* the gas-phase dissociative ionization e⁻ + BMe2(NH2) → BMe2⁺ + NH2 + 2 e⁻: B2GP-PLYP-D3(BJ)//ωB97X-D3(BJ) (remark: not checked against measurements) E_th (thermochemical, 0 K) 11.75 eV
* gas-phase electron-impact dissociative ionization HfCl4(NH3) + e⁻ → NH3⁺ + HfCl4 + 2e⁻: PBE0-D3(BJ)//ωB97X-D3(BJ) (remark: not checked against measurements) E_th (thermochemical, 0 K) 10.97 eV
* the gas-phase dissociative electron attachment e⁻ + BF → B⁻ + F: B2GP-PLYP-D3(BJ)//ωB97X-D3(BJ) (remark: not checked against measurements) E_th (thermochemical, 0 K) 7.49 eV
* gas-phase ion-pair dissociation e⁻ + ICl3 → ICl2⁺ + Cl⁻ + e⁻: CCSD(T)//ωB97X-D3(BJ) (remark: not checked against measurements) E_th (thermochemical, 0 K) 6.96 eV
* gas-phase negative ion formation via e⁻ + NiF2 → NiF + F⁻: PBE0-D3(BJ)//ωB97X-D3(BJ) (remark: not checked against measurements) E_th (thermochemical, 0 K) 1.87 eV
* gas-phase dissociative electron attachment e⁻ + WO2Me → WO2 + CH3⁻: r2SCAN-D4//ωB97X-D3(BJ) (remark: not checked against measurements) E_th (thermochemical, 0 K) 3.47 eV
* gas-phase ion-pair formation e⁻ + TeMeCl → TeCl⁻ + CH3⁺ + e⁻: ωB97M-V//ωB97X-D3(BJ) (remark: not checked against measurements) E_th (thermochemical, 0 K) 9.65 eV
* ionizing electron–C2F5 collision in the gas phase that yields the CF3 cation, a neutral CF2 fragment and 2 free electrons, parent molecule: pentafluoroethyl radical: CCSD(T)//ωB97X-D3(BJ) (remark: not checked against measurements) E_th (thermochemical, 0 K) 11.41 eV
* ionizing collision of an electron with a free ZnCl2(C2H4) molecule producing ZnCl(C2H4) + Cl⁺ + 2e: ωB97M-V//ωB97X-D3(BJ) (remark: not checked against measurements) E_th (thermochemical, 0 K) 17.27 eV
* the gas-phase dissociative electron attachment e⁻ + PbOCl → PbO + Cl⁻: ωB97M-V//ωB97X-D3(BJ) (remark: not checked against measurements; unsure, as CCSD(T) disagrees) E_th (thermochemical, 0 K) -1.53 eV
* gas-phase dissociative electron attachment e⁻ + AsH2(iPr) → AsH2 + iPr⁻: ωB97M-V//ωB97X-D3(BJ) (remark: not checked against measurements) E_th (thermochemical, 0 K) 2.72 eV
* gas-phase dissociative electron attachment e⁻ + TiCpCl3 → TiCl3 + Cp⁻: r2SCAN-D4//ωB97X-D3(BJ) (remark: not checked against measurements) E_th (thermochemical, 0 K) 1.52 eV